First-principles data

La2Zn7Sn (P-4m2, no. 115); r2SCAN; absorption of a small sphere in water (400 to 700 nm): 16 μm²/μm³; absorption of a small sphere in water (700 to 1350 nm): 5.9 μm²/μm³